Q: What does r2SCAN give for Mo5N6 (P63/mcm)?
A: The mean atomic volume is 10.4 A^3/atom.